{"compound": "the reaction CN* → C* + N* on Ru(0001) precovered with 5.9 N per nm²", "system": "1.02 nm² cell", "method": "optB88-vdW//rev-vdW-DF2", "remark": "the same calculation in rev-vdW-DF2 missed its lab check on clean surfaces' barriers", "activation barrier relative to the adsorbed reactant [eV]": 2.35, "E_a,rev (from separately adsorbed products) [eV]": 1.76, "ΔΔE_TS (covered − clean, each vs. gas phase) [eV]": 1.58}
{"compound": "the reaction CH3C* → CH2C* + H* on Mo(110)", "method": "r²SCAN+rVV10//rev-vdW-DF2", "remark": "the same calculation in rev-vdW-DF2 missed its lab check", "activation barrier relative to the adsorbed reactant [eV]": 0.55}